Simulation summary

unpassivated Ge(100) p(2×2) surface with buckled dimers, reaction TiCl3* → TiCl2* + Cl* (further dissociation; following TiCl4 → TiCl3* + Cl*; the grafted Ti is bonded to two Ge of the surface), lateral cell area of 1.28 nm² | HSE06-D3(BJ)//r2SCAN+rVV10 (remark: not checked against measurements; a spin crossing wasn't calculated; a state may be no true minimum) | ΔE‡_rev 0.69 eV
Cl_O in amorphous In-Ga-Zn-O (In:Ga:Zn = 10:1:1), 3-fold O site, pre-defect distances 1.86/1.87 Å to Ga and 1.97 Å to Zn | HISS (remark: a learned potential made the glass; not checked against measurements; one site in one model) | incorporation energy of ½Cl2 into the O vacancy (initial charge 0, final charge +1, Fermi energy at the CBM, negative if exothermic) -3.86 eV | incorporation energy of ½Cl2 into the O vacancy (initial charge +2, final charge +1, Fermi energy at the CBM, negative if exothermic) -2.39 eV
zinc-blende CdTe (F-43m), vacancy of Cd next to interstitial H, charge -1, C3v symmetry, local vibrational mode: the highest of 2, mainly a stretch of Te-H | RPBE at r2SCAN's lattice | vibrational wavenumber in the harmonic approximation using a cell with 64 sites and a single k point 1989 cm⁻¹
amorphous SiC:H with a hydrogen content of 42 at.% (simulation cell Si40C44H60), reaction Si-CH3 + HBr → Si-Br + CH4 of one molecule with one Si-CH3 bond, for cleavage of one typical Si–C bond of length 1.86 Å, Si center bound to 4 C, departing C bound to 3 H and 1 Si, angles at C of 107°, 113° and 114° to the bond | PBE0-D3(BJ) on r2SCAN+rVV10 geometries (remark: barely checked against measurements; the glass is a bond-switching model; probably about 0.2 eV too low, to judge by coupled cluster on molecules; the highest of 2 saddles) | TS energy (relative to the isolated molecule and bare glass) 1.66 eV | activation energy Ea from the lowest-energy pre-reaction state at the bond 1.70 eV
Co lattice diffusion in face-centred cubic Ir | DFT-r2SCAN (remark: this method missed its lab check) | migration barrier of the Co_Ir–V_Ir complex 2.41 eV
zinc-blende AlN doped with 18.8% Mg on the cation sublattice and compensated by 6.25% vacancies on the N sublattice, cell and ions relaxed to zero stress, single Al39Mg9N45 SQS cell | DFT-PBEsol (remark: not checked against measurements) | cell length a 4.463 Å
non-crystalline SiO2 carrying 4.1 fluorine atoms per nm² of surface, N atom (bonded to 2 C and Hf; N-C 1.45 to 1.46 Å, N-Hf 2.09 Å) of intact adsorbed HfCp(NMe2)3, areal coverage of 0.69 per square nanometer | r2SCAN+rVV10 (remark: one small patch, and a learned potential made the glass; the surface is metastable, as it has a lower form) | perpendicular height above the outermost heavy atom of the adsorbate-free substrate 3.5 Å
gaseous Co(acac)(CO), name: (acetylacetonato)(carbonyl)cobalt | PBE0-D3(BJ)//ωB97X-D3(BJ) (remark: the singlet is spin-contaminated, so the true gap is probably about twice this) | singlet–triplet splitting ΔEST (singlet minus triplet, no ZPE) 0.55 eV
ZrO2 (Pca21), polar orthorhombic structure, axes b < c < a, in tension along [100], other stresses relaxed | DFT-r2SCAN | strain perpendicular to both the pulling direction and [010] at 1% axial extension -0.2 % | strain perpendicular to both the pulling direction and [010] at 2.5% axial extension -0.4 % | strain perpendicular to both the pulling direction and [010] at 3.8% axial extension -0.4 % | strain perpendicular to both the pulling direction and [010] at 4.4% axial extension -0.4 % | strain perpendicular to both the pulling direction and [010] at 5% axial extension -0.4 % | strain perpendicular to both the pulling direction and [010] at 5.3% axial extension -0.3 %
wurtzite ZnO (P63mc), Re on Zn's site, charge +2, spin 3/2, about Cs symmetry, nucleus: O with 1 Re at 1.92 Å and 3 Zn at 2.03 to 2.15 Å, 1.92 Å from the atom with the most spin | DD-PBE0 on HSE06 geometries | ¹⁷O isotropic hyperfine coupling constant -3.15 MHz | axial component of the ¹⁷O hyperfine tensor, (A∥ − A_iso)/2 -4.03 MHz | ¹⁷O quadrupolar coupling constant CQ 2.66 MHz | Voronoi spin population of the atom 0.124 electrons
zinc-blende GaP, pair made of a substitutional Si impurity at the Ga site and a substitutional Si impurity at the Ga site, charge 0, Cs symmetry, local vibrational mode: the 3rd highest of 6 | DFT-r2SCAN (remark: the structure may be metastable in r2SCAN) | isotopic shift of the harmonic frequency on replacing both ²⁸Si atoms of the defect with ³⁰Si -9.0 cm⁻¹
zinc-blende BAs, interstitial H, charge -1, C3v symmetry, local vibrational mode: the highest of 4, mainly a stretch of B-H | DFT-r2SCAN (remark: the neighbours' giving way would lower it by roughly 2%) | single-mode anharmonic fundamental ν01 2303 cm⁻¹ | anharmonic first-overtone frequency 4492 cm⁻¹ | anharmonic v = 0 → 1 transition wavenumber on deuteration (H → D) 1700 cm⁻¹ | anharmonic H/D frequency ratio 1.354 | anharmonic frequency shift relative to the harmonic value -4.7 %
amorphous In-Ga oxide (In:Ga = 1:1), O atom (bonded to 3 In; 2.74 Å from the defect) at an O vacancy (charge +2; the missing O was bonded to 2 In and 2 Ga; nearest metals Ga at 2.0 Å, Ga at 2.1 Å, In at 2.4 Å, In at 2.5 Å and Ga at 3.2 Å) | LAK on r2SCAN geometries (remark: such values missed their lab check; a learned potential made the glass) | nuclear quadrupole coupling constant C_Q of ¹⁷O 3.97 MHz
clean InSb(110), neutral Ge atom on In's site, 1.80 nm² cell | HSE06-D3(BJ)//r2SCAN+rVV10 (remark: r2SCAN+rVV10 missed its lab check) | ΔE_seg(L6→L1, the top layer), negative for favourable segregation -0.45 eV | E_seg(6→2), negative = favourable -0.17 eV | E_seg(6→3), negative = favourable -0.09 eV | segregation energy from the sixth to the fourth atomic layer, negative if favourable 0.00 eV
monoclinic HfO2(-111), initially bare, with 0.8 HBr per nm² added, recoil ejection of H from the surface, 1.31 nm² slab at 0 K, H launched at 5.704 eV along the outward normal from 0.39 Å below the top atom, 1 bond to substrate O, single run | r2SCAN molecular dynamics | max. H restoring force 5.38 eV/Å | height gained by the hydrogen atom at the force maximum 0.53 Å | exit angle relative to the surface normal as the hydrogen breaks free 51 ° | tangential kinetic energy of the hydrogen atom as it breaks free of the surface 0.25 eV | Ek(slab) when the H gets clear of the surface 0.05 eV | maximum atomic displacement in the slab as the H atom clears the surface 0.17 Å
the aqueous cleavage of the Si-Si bond of SiF3-SiH2CH3 (a cluster model of carbon-doped silicon) by water, 3 further explicit waters, in pure water, associative path | ωB97M-V/C-PCM//B3LYP-D4 (remark: this method missed its lab check; a lower path may exist) | activation free energy at 25 °C (largest rise from the reactants or any earlier minimum) 138.5 kJ/mol | decadic logarithm of the Eyring–Polanyi rate per bond in s⁻¹ at 25 °C in neat water -11.5